According to r²SCAN, NbRhAs (space group Pnma) has a CIELAB lightness L* of 77, a CIELAB a* (+ red, − green) of 1, a b* of 1 and a metric chroma C*ab of 1.